Computed values

Task: estimate the OFR2 result for K4Sn4As2BiSb [I4mm] (remark: doubtful: it includes the strain energy of another functional's geometry).
Answer: formation energy from the elements -0.22 eV atom⁻¹

Q: What does r2SCAN give for USb2 [P4/nmm] (+1.5% axial strain along [100] at fixed cross-section) (remark: doubtful: the cells may be in different spin or electronic states, so their differences needn't come from the stated change)?
A: The spectral reflectance at 589 nm is 51.99 %, the refractive index at 589 nm is 3.223, the imaginary part of the refractive index at 589 nm is 3.003, the refractive index at 193 nm is 1.563 and the imaginary part of the refractive index at 193 nm is 2.692.

Q: What does r2SCAN give for ordered Ga0.2Al0.8N [I4/m] (ε_[100] = -4.5%, uniaxial)?
A: The conduction-band effective mass is 0.42 m_e.

Task: estimate the r2SCAN result for Nb3Mo3PbGe [R3].
Answer: density of states within about 0.2 eV of the Fermi energy 0.423 states/eV per atom

Q: What does HSE06 give for CaAgAs [P-6m2] (remark: doubtful: it includes the strain energy of another functional's geometry)?
A: The formation energy from the elements is -0.81 eV atom⁻¹.

Q: What does PBEsol give for ScMn2P2 [I4/mmm]?
A: The formation energy from the elements is -1.00 eV atom⁻¹.

Task: estimate the r²SCAN+rVV10 result for Na2O [P-3m1] (remark: doubtful: it includes the strain energy of another functional's geometry).
Answer: energy relative to the R-3m phase 81.44 meV atom⁻¹

Experiment gives unstrained HgTe (zincblende, F-43m) a band gap of 0.0 eV (298 K, zero-gap, direct).
Q: What does B1WC give for HgTe [F-43m] (-1% biaxial strain parallel to (110)) (remark: doubtful: the k-mesh, or the interpolation on it, may be too coarse)?
A: The calculated E_g^dir is 0.338 eV.

Experimentally, Kr (solid) has a band gap of 11.6 eV (direct).
Task: estimate the revPBE0 result for Kr [Im-3m].
Answer: calculated bandgap 9.63 eV

Q: What does LDA give for Sc4Hf2TlIn [P4/mmm]?
A: The density of states within about 0.4 eV of the Fermi energy is 1.049 states/eV per atom.

Task: estimate the BEEF-vdW result for Sr2RuAgZn6 [C2/m] (remark: doubtful: it includes the strain energy of another functional's geometry).
Answer: formation energy from the elements -0.10 eV atom⁻¹

Task: estimate the PBEsol result for Pb4SSe2Te [Imma] (ordered Imma structure with 46% unlike-atom pairs).
Answer: formation energy from the elements -0.48 eV atom⁻¹

Q: What does LDA give for Rb2CoF6 [Fm-3m]?
A: The density of states within about 0.2 eV of the Fermi energy is 0.895 states/eV per atom, the spin polarization P close to the Fermi level is -100 % and the max. atomic spin moment m_s is 0.783 μ_B.

Task: estimate the r2SCAN result for a 2D sheet of SnMoS4 (in-plane ε_xx = ε_yy = +3.2%).
Answer: ionization potential (IP) 6.29 eV

Q: What does PBEsol give for NiAg2Sn3 [P3m1]?
A: The calculated bandgap is 0.00 eV.

Task: estimate the PET-OMat-S (machine-learned potential) result for Sr2CoPO6 [Fm-3m].
Answer: lowest optical phonon frequency at Γ (imaginary shown as negative) 87.38 cm⁻¹

Q: What does vdW-DF2 give for CdI2-type SiS2 (+6.75% shear, axes [0001] and [11-20]) (remark: doubtful)?
A: The directionally averaged hole effective mass (harmonic mean) is 1.076 m_e.

Task: estimate the PBE result for ErMn4Fe2Sn6 [Cmm2].
Answer: atomic volume 17.7 Å³/atom

Task: estimate the PBEsol result for CdAc2O4 [I4/mmm] (lattice fixed to that of MgAc2O4).
Answer: density of states within about 0.2 eV of the Fermi energy 0.070 states/eV per atom, G_VRH 64.87 GPa, polycrystalline Young's modulus (Hill) 177.3 GPa, c11 392.6 GPa, c12 128.7 GPa and c13 150.2 GPa

Task: estimate the HSE06 result for monoclinic ZnWO4 ((010) plane strained biaxially by +2%, remaining dimensions unchanged).
Answer: calculated E_g^dir 4.497 eV and mean in-plane normal stress in the tension-positive convention 6.989 GPa

Q: What does HSE06 give for NbSnS3Se [P3m1] (remark: doubtful: it includes the strain energy of another functional's geometry)?
A: The formation energy from the elements is -0.69 eV atom⁻¹.

Task: estimate the HSE06 result for Au2GaAsSe4 [I-4].
Answer: formation energy from the elements -0.12 eV atom⁻¹

Q: What does v2-sregTM give for FeRhCu2 [P4/mmm]?
A: The net magnetic moment μ is 0.95 Bohr magnetons per atom.

Q: What does BLYP give for CsBrF2 [P6_3/mmc]?
A: The formation energy from the elements is -2.03 eV atom⁻¹.

Task: estimate the PBEsol+DMFT result for TiSn3S4Te4 [C2].
Answer: largest screened d-shell local moment in the paramagnetic phase 0.070 μ_B, largest instantaneous d-shell magnetic moment 1.469 μ_B and ratio of the quasiparticle effective mass to the band mass 1.025

Task: estimate the r2SCAN result for CaMoS4 [I4_1/a].
Answer: formation energy from the elements -1.05 eV atom⁻¹

Task: estimate the r²SCAN+D3(BJ) result for Re3S4Se2 [P3m1].
Answer: formation energy from the elements -0.29 eV atom⁻¹

Task: estimate the r2SCAN result for 2H delafossite YCuO2 (+1.2% biaxial strain parallel to (10-10)).
Answer: atomic volume 15.6 Å³/atom

Q: What does r2SCAN give for ZnHF [Pmn2_1] (lattice fixed to that of MgHF)?
A: The energy at which optical absorption first reaches 10 per micrometre is 3.603 eV, the spectral reflectance at 589 nm is 12.43 %, the refractive index at 589 nm is 2.089, the imaginary part of the refractive index at 589 nm is 0.000, the refractive index at 193 nm is 1.711 and the imaginary part of the refractive index at 193 nm is 0.729.

Task: estimate the PBEsol result for SbAlB2P4 [P3m1].
Answer: density of states within about 0.2 eV of the Fermi energy 0.205 states/eV per atom

Task: estimate the HSE06 result for PtZn7Cd [Fmm2].
Answer: density of states within about 0.2 eV of the Fermi energy 0.226 states/eV per atom

Q: What does r2SCAN give for CsGeBiI6 [P312]?
A: The atomic volume is 51.5 Å³/atom.